Crystal; Symmetry; Case; Method; Remark; Result
hexagonal Al4Zr5; P63/mcm; r2SCAN-relaxed structure; PBEsol + Boltzmann transport with a constant mean free path; "the same calculation in r2SCAN missed its lab check; so anisotropic that a polycrystal's value can lie far from the mean"; "apparent carrier density 1/(e·abs(⟨RH⟩)) at 295 K 1.82 ×10²² cm⁻³; Hall-effect mobility at 295 K per nm of carrier mean free path 1.81 cm²/Vs"
splitting of a free MoF3Cl2 molecule into neutral MoF2Cl2 and F fragments; -; -; PBE0-D3(BJ)//ωB97X-D3(BJ); not checked against measurements; bond cleavage energy at 0 K 3.59 eV
anatase (TiO2); -; V_{Ti}, lowest formation energy configuration for each q; DD-r2SCAN; "a doubtful state; not checked against measurements"; "trap level Et − Ev (4-/0) 1.95 eV; pressure coefficient of the (0/-4) transition level relative to the valence band maximum -5 meV/GPa; linear pressure coefficient of E_CBM − ε(0/-4) 4 meV/GPa"
Os; P63/mmc; free-standing 1.51 nm thick (0001) film, 7 atomic layers; RPBE on rescaled r2SCAN geometries; -; Fermi-level DOS per atom 0.960 states/(eV atom)
4H-SiC; P63mc; Fe_{Si}, 4H polytype, charge +2, spin 1, on the hexagonal site of Si, about C3v symmetry, nucleus: C with 4 Si at 1.88 to 1.90 Å, 4.74 Å from the atom with the most spin, mean of 6 alike; DD-PBE0 on HSE06 geometries; may be spin-contaminated; "A_iso(¹³C) 0.32 MHz; dipolar part of the ¹³C hyperfine interaction, (A∥ − A_iso)/2 -0.62 MHz; Voronoi spin population of the atom -0.017 electrons"
monoclinic ZrO2; -; Cl_{i}; r2SCAN with HSE06 band edges; "a lower state may be missing; a charge may not be stable; such peaks were too low in GaN"; emission maximum assuming radiative electron capture by a center of charge 0 1.89 eV
single adatom of F on a one-layer-thick MoS2 sheet; -; -; PBEsol; not checked against measurements; E_ads (vs. isolated atom, negative = bound) -1.902 eV
ZrCuGa; P63/mmc; r2SCAN structure; LAK + Boltzmann transport with a constant mean free path; "the same calculation in r2SCAN missed its lab check; the lattice has imaginary phonons at 295 K in one or more functionals"; "apparent carrier density 1/(e·abs(⟨RH⟩)) at 295 K 2.98 ×10²² cm⁻³; Hall-effect mobility at 295 K per nm of carrier mean free path 1.95 cm²/Vs"
Si(100)-(2×1), with one H on each dimer atom; -; "etch step (*O)2(*SiH)SiH + HCl(g) → (*O)(*SiH)SiHCl + *OH (HCl breaking the Si-O back bond; O inserted in two of its back bonds), 1.18 nm² cell"; HSE06-D3(BJ)//r2SCAN+rVV10 with a CCSD(T) cluster correction; not checked against measurements; "adsorption energy ΔE_ads of the unreacted species (more negative = more strongly bound) -0.27 eV; E(product) − E(separated reactants) 0.00 eV"
reaction Al(C2H5)3* → Al(C2H5)2* + C2H5* on Al/Ni-terminated NiAl(110) precovered with 6.4 CO per nm²; -; cell cross-section 0.94 nm^2; r2SCAN+rVV10//rev-vdW-DF2; "the same calculation in rev-vdW-DF2 missed its lab check on clean surfaces' barriers; the saddle has no imaginary mode on a rigid slab; it binds differently on the clean surface"; ETS(covered) − ETS(clean), both relative to the gas phase 0.43 eV
cubic Pt; Fm-3m; (111)[-1-12] shear loading, all other σij = 0; r2SCAN; "a lower, probably false magnetic state was set aside; past the first instability in r2SCAN"; "min. Pt-Pt distance at max. stress (neighbors defined at zero strain) 2.7 angstrom; d_max(Pt–Pt) at peak stress over the neighbour pairs of the undeformed lattice 2.97 angstrom"
hexagonal InN; P63mc; c-type threading dislocation, pure screw, b = [0001] along its own line, minimum-energy core found, supercell with a ±b pair spaced 20 Å apart; r2SCAN; "the same calculation in HSE06 missed its lab check; the cell has little or no gap, so it may not be converged"; "highest occupied level relative to the bulk VBM (bulk band gap 0.08 eV) 0.89 eV; E_LUMO − E_VBM(bulk) (bulk Eg = 0.08 eV) 0.98 eV"